crystal	space group	theory	result
tetragonal ScPtAl5	P4/mmm	DFT (r2SCAN)	ε2^inter(3 eV) 13; ε2^inter(5 eV) 8.4
orthorhombic Ag5Zn6	Immm	DFT (r2SCAN)	ε2^inter(0.5 eV) 114; ε2^inter(0.75 eV) 50; ε2^inter(1 eV) 34; ε2^inter(1.25 eV) 27; ε2^inter(1.5 eV) 17; ε2^inter(2 eV) 10
ScGa	Cmmm	DFT (r2SCAN)	ε2^inter(0.5 eV) 59; ε2^inter(0.75 eV) 34; ε2^inter(1 eV) 26; ε2^inter(1.25 eV) 20; ε2^inter(1.5 eV) 17; ε2^inter(2 eV) 19
tetragonal Ta4Nb4W	I4/mmm	DFT (r2SCAN)	ε2^inter(3 eV) 19; ε2^inter(5 eV) 21
Ca2Pd2GaAl	Ibam	DFT (r2SCAN)	ε2^inter(3 eV) 5.2; ε2^inter(5 eV) 4.1
tetragonal Ba2Pt4SnAs3	P-4m2	DFT (r2SCAN)	ε2^inter(3 eV) 8.0; ε2^inter(5 eV) 8.0
tetragonal Zr3Ga2	P4/mbm	DFT (r2SCAN)	ε2^inter(3 eV) 12; ε2^inter(5 eV) 9.7
Sc2IrAl8	P4/mmm	DFT (r2SCAN)	ε2^inter(0.5 eV) 33; ε2^inter(0.75 eV) 26; ε2^inter(1 eV) 26; ε2^inter(1.25 eV) 35; ε2^inter(1.5 eV) 26; ε2^inter(2 eV) 26
La3Ni4Zn7	C2/m	DFT (r2SCAN)	ε2^inter(0.5 eV) 94; ε2^inter(0.75 eV) 53; ε2^inter(1 eV) 40; ε2^inter(1.25 eV) 33; ε2^inter(1.5 eV) 28; ε2^inter(2 eV) 21
hcp aluminum	-	DFT (r2SCAN)	ε2^inter(0.5 eV) 35; ε2^inter(0.75 eV) 49; ε2^inter(1 eV) 68; ε2^inter(1.25 eV) 87; ε2^inter(1.5 eV) 40; ε2^inter(2 eV) 15
tetragonal Ta5W4Cr	P4/mmm	DFT (r2SCAN)	ε2^inter(0.5 eV) 51; ε2^inter(0.75 eV) 26; ε2^inter(1 eV) 22; ε2^inter(1.25 eV) 26; ε2^inter(1.5 eV) 21; ε2^inter(2 eV) 16
triclinic Ta8Nb2Al	P-1	DFT (r2SCAN)	ε2^inter(3 eV) 15; ε2^inter(5 eV) 15
Ba5Ge2Si	I4/mcm	DFT (r2SCAN)	ε2^inter(0.5 eV) 7.8; ε2^inter(0.75 eV) 11; ε2^inter(1 eV) 15; ε2^inter(1.25 eV) 12; ε2^inter(1.5 eV) 13; ε2^inter(2 eV) 15
orthorhombic Y6Pt2Sn	Immm	DFT (r2SCAN)	ε2^inter(0.5 eV) 75; ε2^inter(0.75 eV) 46; ε2^inter(1 eV) 38; ε2^inter(1.25 eV) 27; ε2^inter(1.5 eV) 20; ε2^inter(2 eV) 15
cubic MgAgAuIn	F-43m	DFT (r2SCAN)	ε2^inter(0.5 eV) 35; ε2^inter(0.75 eV) 25; ε2^inter(1 eV) 10; ε2^inter(1.25 eV) 9.2; ε2^inter(1.5 eV) 22; ε2^inter(2 eV) 30
orthorhombic NbPdPt	Pmmm	DFT (r2SCAN)	ε2^inter(3 eV) 24; ε2^inter(5 eV) 10